Calculated properties

Crystal; Symmetry; System; Theory; Remark; Surface energy per unit area [J/m^2]
NiCoScGe2 (1 0 0); I-4m2; 3.8-Å-thick slab; DFT (r2SCAN); doubtful: it includes the strain energy of another functional's geometry; 1.59
MgPbF6; R-3; (11-20) surface, 13.3 Å film; PET-OMat-S (machine-learned potential); -; 0.65
Al2MoTi (0 1 0); Imm2; 6.3-Å-thick slab; optB88-vdW; doubtful: it includes the strain energy of another functional's geometry; 1.94
LaRhGe2; Cmcm; (001) surface, 6.5 Å film; r2SCAN+D3(BJ)-ATM; -; 1.29
Al2ScSi2 (0001); P-3m1; 12.3-Å-thick slab; HSE12; doubtful: it includes the strain energy of another functional's geometry; 1.02
Zn5Pt6Zr (0 1 0); Cmmm; 12.0-Å-thick slab; HISS; doubtful: it includes the strain energy of another functional's geometry; 1.84
Zn2CuTi3 (1 1 0); P4/mmm; 3.9-Å-thick slab; PET-OMat-S (machine-learned potential); -; 1.61
PtNi2; I41/amd; (001) surface, 11.0 Å film; PET-OMat-S (machine-learned potential); -; 1.99